Calculations on HfCl4 adsorbed on a full inhibitor layer of trimethoxy(phenyl)silane (bound by SiPh(OMe)3 + H* → SiC8H11O2* + CH4O; 2.1 per nm²), less one molecule per cell, on amorphous SiO2 with 4.1×10¹⁴ OH/cm² (1.45 nm² supercell) with transition-state theory on optB88-vdW//r²SCAN+rVV10 (remark: not checked against measurements; one patch of a glass that a learned potential made; the reference layer relaxed to a lower form; the slab has a lower form; with estimated vibrations) yield an Arrhenius activation energy for molecular desorption (250 °C) of 1.45 eV, a log10 of the first-order rate constant for molecular desorption in s⁻¹ at 150 °C of 0.3, a log10 of the first-order rate constant for molecular desorption in s⁻¹ at 250 °C of 3.6 and a log10 of the first-order rate constant for molecular desorption in s⁻¹ at 350 °C of 5.8.
Calculations on HfI4 adsorbed on a full inhibitor layer of aniline (bound by aniline → C6H6N* + ½ H2; 1.9 per nm²), less one molecule per cell, on bare Ru(0001) slab (1.57 nm² supercell) with transition-state theory on optB88-vdW//r²SCAN+rVV10 (remark: not checked against measurements; with estimated vibrations) yield an Arrhenius activation energy for molecular desorption (250 °C) of 4.37 eV, a log10 of the first-order rate constant for molecular desorption in s⁻¹ at 150 °C of -33.5, a log10 of the first-order rate constant for molecular desorption in s⁻¹ at 250 °C of -23.6 and a log10 of the first-order rate constant for molecular desorption in s⁻¹ at 350 °C of -16.8.
With transition-state theory on r²SCAN+rVV10, we obtain for bis(acetylacetonato)dioxomolybdenum adsorbed on a full inhibitor layer of acetylacetone (enol) (bound by Hacac + NH2* → C5H7O2* + NH3; 3.4 per nm²) on amorphous Si3N4 with 4.3 NH2 and 4.3 NH per nm² (1.16 nm² cell) (remark: not checked against measurements; crowded by its periodic images; one patch of a glass that a learned potential made; the slab has a lower form; with estimated vibrations) an Arrhenius activation energy for molecular desorption (250 °C) of 0.98 eV, a log10 of the frequency factor for molecular desorption in s⁻¹ at 250 °C of 18.6, a log10 of the first-order rate constant for molecular desorption in s⁻¹ at 150 °C of 6.9, a log10 of the first-order rate constant for molecular desorption in s⁻¹ at 250 °C of 9.1 and a log10 of the first-order rate constant for molecular desorption in s⁻¹ at 350 °C of 10.6.
Calculations on tricarbonyl(trimethylenemethane)ruthenium adsorbed on amorphous Al2O3 with 7.2 F per nm² (1.11 nm² cell) with transition-state theory on HSE06-D3(BJ)//r²SCAN+rVV10 (remark: not checked against measurements; one patch of a glass that a learned potential made; the slab has a lower form) yield an Arrhenius activation energy for molecular desorption (250 °C) of 1.01 eV, a log10 of the first-order rate constant for molecular desorption in s⁻¹ at 150 °C of 5.8, a log10 of the first-order rate constant for molecular desorption in s⁻¹ at 250 °C of 8.1, a log10 of the first-order rate constant for molecular desorption in s⁻¹ at 350 °C of 9.6 and a log10 of the first-order rate constant for molecular desorption in s⁻¹ at 450 °C of 10.7.
With transition-state theory on r²SCAN+rVV10, we obtain for WCl5 adsorbed on a full inhibitor layer of acetic acid (bound by AcOH → C2H3O2* + ½ H2; 7.4 per nm²), less one molecule per cell, on bare W(110) slab (1.48 nm² supercell) (remark: not checked against measurements; each molecule is taken to wait as the bound ion; the adsorbed precursor is ionized, so this holds only at about one per cell; with estimated vibrations) an Arrhenius activation energy for molecular desorption (400 °C) of 1.35 eV, a log10 of the frequency factor for molecular desorption in s⁻¹ at 400 °C of 17.0, a log10 of the first-order rate constant for molecular desorption in s⁻¹ at 250 °C of 4.0, a log10 of the first-order rate constant for molecular desorption in s⁻¹ at 400 °C of 6.9 and a log10 of the first-order rate constant for molecular desorption in s⁻¹ at 550 °C of 8.7.